Crystal, Case, Theory, Remark, Result
amorphous InGaZnO4 (cooled at 3 K/ps), "O atom (bonded to 2 Ga and 1 Zn at 1.84 to 1.95 Å), defect-free, quenched sample 5", r2SCAN with semicore states, such values missed their lab check; a learned potential made the glass, ¹⁷O quadrupole coupling constant (C_Q) 5.86 MHz
amorphous 4:2:3 indium-gallium-zinc oxide, "O atom (bonded to 1 In, 2 Ga and 1 Zn; to 1 In, 1 Ga and 1 Zn without the defect; 2.51 Å from the defect) at interstitial H (charge -1; as a hydroxyl; nearest metals Zn at 2.5 Å, In at 2.7 Å, In at 2.7 Å, In at 2.9 Å and Ga at 3.1 Å)", HSE06 on r2SCAN geometries, "such values missed their lab check; a learned potential made the glass; it may ionize in a larger cell; metals trap two of the electrons, and in HSE06 such forms are almost never as stable as charge +1", ¹⁷O quadrupole coupling constant (C_Q) 2.14 MHz
amorphous In-Ga-O with In:Ga = 1:5, "O atom (bonded to 1 In and 2 Ga; 3.22 Å from the defect) at an O vacancy (charge 0; the missing O was bonded to 1 In and 2 Ga; nearest metals In at 1.5 Å, Ga at 1.8 Å, Ga at 2.5 Å, Ga at 3.4 Å and Ga at 3.7 Å)", HSE06 on r2SCAN geometries, such values missed their lab check; a learned potential made the glass, ¹⁷O quadrupole coupling constant (C_Q) 4.91 MHz
amorphous 2:1:3 indium-gallium-zinc oxide, "O atom (bonded to 1 In and 2 Zn; to 2 In and 2 Zn without the defect; 3.47 Å from the defect) at interstitial H (charge +1; as a hydroxyl; nearest metals Zn at 2.3 Å, Zn at 2.4 Å, Ga at 2.5 Å, In at 2.9 Å and In at 2.9 Å)", r²SCAN, "such values missed their lab check; a learned potential made the glass; the sign means little, as η is near 1", ¹⁷O quadrupole coupling constant (C_Q) -2.59 MHz; EFG tensor asymmetry 0.97